Computed values

When Ca2ZnNSb (space group P4/mmm) is calculated with SCAN, the cell volume per atom is 20.1 Å^3/atom.